| Formula | Symmetry | Functional | Remark | Magnetic moment [μB per atom] |
|---|---|---|---|---|
| GdRhZn | Pnma | r2SCAN+rVV10 | the magnetic order is undecided | 0.00 |
| Y3ScO6 | Ia-3, #206 | r2SCAN+rVV10 | - | 0.00 |
| Zr16SnSi7 | I422, #97 | r2SCAN meta-GGA | - | 0.00 |
| CuAu-ordered InGaSb2 | P-4m2 | r2SCANh | - | 0.00 |
| InN (indium nitride) | - | r2SCAN meta-GGA | - | 0.00 |
| Sc8MgTi9B36 | R-3m, #166 | r2SCAN meta-GGA | - | 0.00 |
| Mg2Pb2As3P | C2, #5 | r2SCAN+rVV10 | - | 0.00 |
| Y4InSe6 | Cmcm, #63 | r2SCAN+rVV10 | - | 0.00 |
| PmZn2Al2 | I4/mmm, #139 | r2SCAN meta-GGA | 4f moments left out | 0.00 |
| ZnBe3Te4 | P-43m, #215 | HSE06 hybrid DFT | - | 0.00 |
| TiRhZn | P6_3/mmc, #194 | r2SCAN meta-GGA | - | 0.00 |
| Ca6Sn2O | Fm-3m, #225 | r2SCAN+rVV10 | - | 0.00 |
| MoSi2-type Au2Al | I4/mmm | r2SCAN meta-GGA | - | 0.00 |
| BaNb2O6 (barium metaniobate) | Pmc2_1, #26 | r2SCANh | - | 0.00 |
| chalcopyrite cadmium germanium phosphide | I-42d, #122 | HSE06+D3 | - | 0.00 |
| double perovskite La2FeCrO6 | P2_1/c, #14 | r2SCAN+U | - | 0.20 |
| NbCu3 | Pmmn, #59 | r2SCAN meta-GGA | - | 0.00 |
| V3CrIr4 | P4/mmm, #123 | r2SCAN meta-GGA | the magnetic order is undecided | 0.00 |
| BiIn8Ga16Al7O48 | C2 | HSEsol | - | 0.00 |
| HgTe | F-43m | DFT (PBEsol) | - | 0.00 |
| Ba8Ta7WO16N8 | P4mm | r2SCANh | - | 0.00 |
| KAuI3 | P2_1/c, #14 | r2SCAN+rVV10 | - | 0.00 |
| Zr5Sb3S | P6_3/mcm, #193 | DFT (PBEsol) | - | 0.00 |
| Ba2HfO4 | Pbam | r2SCAN+rVV10 | - | 0.00 |
| La5In2 | C2/c, #15 | r2SCAN meta-GGA | - | 0.00 |
| LiCaAlF6 (lithium calcium aluminum fluoride) | P-31c, #163 | r2SCAN meta-GGA | - | 0.00 |
| ZrNb2C2 | Immm, #71 | r2SCAN meta-GGA | - | 0.00 |
| WMnPt6 | P4/mmm, #123 | r2SCAN meta-GGA | - | 0.49 |
| Ti6Ge5 | Ibam, #72 | DFT-LDA | - | 0.00 |
| MgCdZn2O4 | Pmn2_1, #31 | HSE06 hybrid DFT | - | 0.00 |
| Pb8Zr4Ti3GeO24 | I4mm, #107 | r2SCANh | - | 0.00 |
| Ti3Si | Cmcm | DFT (PBEsol) | - | 0.00 |